First-principles data

amorphous HfSiO4, reaction Hf-O + HBr → Hf-Br + H-O of one molecule with one Hf-O bond, at one 2.11 Å bond picked as typical, with the attacked Hf bonded to 6 O, and the leaving O to 1 Si and 2 Hf at angles of 92° and 135° to the bond, with the molecule beside it, before it reacts
functional: r2SCAN+rVV10
remark: a learned potential made the glass
distance between the attacked Hf and the leaving O: 2.11 Å
Hf–Br distance (attacked atom to the molecule's Br): 3.15 Å
d(Br_molecule–H_transferred): 1.42 Å
distance of the transferred hydrogen atom from the leaving oxygen atom: 2.52 Å